DFT results

DFT (r2SCAN) predicts that TlBiW2O8 in C2/c has a crystallographic density D$_x$ of 9.02 g/cm^3, a formation energy with respect to competing phases of -12 meV per atom and a cohesive energy of the solid of 5.59 eV atom⁻¹.